## AlIn₃AsSb₃ in R3m, rhombohedral
PBEsol results
density: 5.354 g cm⁻³
avg. NN distance rNN: 2.637 Å
unit cell dimension a: 8.941 Å
cell length c: 10.91 Å
mean In–neighbor distance (4 nearest neighbors): 2.770 Å
mean Al–neighbor distance (4 nearest neighbors): 2.637 Å

## SbAsP₂ in P1, triclinic
PBE+D3(BJ) results
density: 5.054 g cm⁻³
avg. NN distance rNN: 2.425 Å
mean As–neighbor distance (3 nearest neighbors): 2.405 Å
mean Sb–neighbor distance (3 nearest neighbors): 2.585 Å

## CdSnSi2O7 in C2
PBE results
density: 4.865 g cm⁻³
avg. NN distance rNN: 1.733 Å
unit cell dimension a: 6.856 Å
b-axis lattice constant: 8.640 Å
cell length c: 4.714 Å
angle between the a and c axes of the conventional cell: 102.6 °

## NbAsO5 in Pnma
PBE results
density: 3.612 g cm⁻³
avg. NN distance rNN: 1.760 Å
unit cell dimension a: 11.79 Å
b-axis lattice constant: 5.567 Å
cell length c: 6.944 Å
mean Nb–neighbor distance (6 nearest neighbors): 1.978 Å

## SnSiC₂ in P4̄m2, tetragonal
LDA results
density: 5.593 g cm⁻³
avg. NN distance rNN: 1.972 Å
mean Si–neighbor distance (4 nearest neighbors): 1.919 Å
mean Sn–neighbor distance (4 nearest neighbors): 2.131 Å

## Mg₄AsBr₅ in P6̄2m, hexagonal
r2SCAN results
density: 3.295 g cm⁻³
avg. NN distance rNN: 2.600 Å
unit cell dimension a: 7.812 Å
cell length c: 5.451 Å
mean Br–neighbor distance (3 nearest neighbors): 2.682 Å

## SnGe₂SiO₈ in P1̄, triclinic
PBEsol results
density: 6.022 g cm⁻³
avg. NN distance rNN: 1.844 Å
unit cell dimension a: 4.475 Å
b-axis lattice constant: 5.303 Å
cell length c: 5.304 Å
mean Ge–neighbor distance (6 nearest neighbors): 1.906 Å

## TeSeO₆ in C2, monoclinic
PBE+D3(BJ) results
density: 4.795 g cm⁻³
avg. NN distance rNN: 1.859 Å
unit cell dimension a: 5.022 Å
b-axis lattice constant: 8.692 Å
cell length c: 5.081 Å
angle between the a and c axes of the conventional cell: 109.1 °

## Sr₄AlGa₃Ge₄ in P6̄m2, hexagonal
r2SCAN results
density: 4.855 g cm⁻³
avg. NN distance rNN: 2.780 Å

## ZrHf5C6 in C2/m
PBE results
density: 11.57 g cm⁻³
avg. NN distance rNN: 2.324 Å
unit cell dimension a: 17.11 Å
b-axis lattice constant: 3.295 Å
cell length c: 5.704 Å
angle between the a and c axes of the conventional cell: 109.5 °

## Hf₃P₂Se₂S in Amm2, orthorhombic
PBE results
density: 7.996 g cm⁻³
avg. NN distance rNN: 2.593 Å
unit cell dimension a: 3.543 Å
b-axis lattice constant: 12.60 Å
cell length c: 7.329 Å
mean S–neighbor distance (3 nearest neighbors): 2.491 Å

## La₈O₄SeS₇ in Pm, monoclinic
PBEsol results
density: 5.513 g cm⁻³
avg. NN distance rNN: 2.562 Å
unit cell dimension a: 7.077 Å
b-axis lattice constant: 4.079 Å
cell length c: 15.43 Å
angle between the a and c axes of the conventional cell: 90.31 °

## Zn₄CdHgS₆ in Pm, monoclinic
PBEsol results
density: 5.039 g cm⁻³
avg. NN distance rNN: 2.354 Å
unit cell dimension a: 6.785 Å
b-axis lattice constant: 3.887 Å
cell length c: 9.583 Å
angle between the a and c axes of the conventional cell: 90.51 °

## Zr3Cu2Pd2Si2 in Amm2
PBEsol results
density: 7.840 g cm⁻³
avg. NN distance rNN: 2.521 Å
unit cell dimension a: 3.849 Å
b-axis lattice constant: 11.34 Å
cell length c: 6.505 Å
mean Cu–neighbor distance (9 nearest neighbors): 2.647 Å

## HfZrGe₂O₈ in C222, orthorhombic
PBE results
density: 5.894 g cm⁻³
avg. NN distance rNN: 1.951 Å
unit cell dimension a: 5.455 Å
b-axis lattice constant: 10.28 Å
cell length c: 5.455 Å
mean Ge–neighbor distance (6 nearest neighbors): 1.949 Å

## Zr₃CN₂ in Immm, orthorhombic
PBE results
density: 6.969 g cm⁻³
avg. NN distance rNN: 2.308 Å
unit cell dimension a: 3.280 Å
b-axis lattice constant: 4.627 Å
cell length c: 9.852 Å
mean N–neighbor distance (6 nearest neighbors): 2.324 Å